r2SCAN run on Pt2Sc3Zn9 (space group Immm, No. 71) finished: states at the Fermi level per eV per atom of its element (Sc 3d) = 1.09, states at the Fermi level per eV per atom of its element (Pt 5d) = 0.17, states at the Fermi level per eV per atom of its element (Zn 3d) = 0.010
r2SCAN run on MnPd5Sc6 (space group Immm, No. 71) finished: states at the Fermi level per eV per atom of its element (Sc 3d) = 0.64, states at the Fermi level per eV per atom of its element (Mn 3d) = 0.56, states at the Fermi level per eV per atom of its element (Pd 4d) = 0.17
r2SCAN run on Si2Y3 (space group Immm, No. 71) finished: states at the Fermi level per eV per atom of its element (Y 4d) = 0.81, states at the Fermi level per eV per atom of its element (Si 3p) = 0.13
r2SCAN run on Cu2IrNi3 (space group Fddd, No. 70) finished: states at the Fermi level per eV per atom of its element (Ni 3d) = 1.10, states at the Fermi level per eV per atom of its element (Ir 5d) = 0.90, states at the Fermi level per eV per atom of its element (Cu 3d) = 0.21
r2SCAN run on ScPd2In7 (space group I4/mmm) finished: states at the Fermi level per eV per atom of its element (Sc 3d) = 0.63, states at the Fermi level per eV per atom of its element (Pd 4d) = 0.12, states at the Fermi level per eV per atom of its element (In 5s) = 0.062, states at the Fermi level per eV per atom of its element (In 5p) = 0.22
r2SCAN run on vanadium monoboride (space group I4_1/amd, No. 141) finished: states at the Fermi level per eV per atom of its element (V 3d) = 0.59, states at the Fermi level per eV per atom of its element (B 2p) = 0.039
r2SCAN run on Al2MoSc (space group Immm, No. 71) finished: states at the Fermi level per eV per atom of its element (Sc 3d) = 0.29, states at the Fermi level per eV per atom of its element (Mo 4d) = 0.57, states at the Fermi level per eV per atom of its element (Al 3p) = 0.11
r2SCAN run on Hf6InSn (space group P4/mmm, No. 123) finished: states at the Fermi level per eV per atom of its element (Hf 5d) = 0.67, states at the Fermi level per eV per atom of its element (In 5s) = 0.017, states at the Fermi level per eV per atom of its element (In 5p) = 0.44, states at the Fermi level per eV per atom of its element (Sn 5s) = 0.014, states at the Fermi level per eV per atom of its element (Sn 5p) = 0.39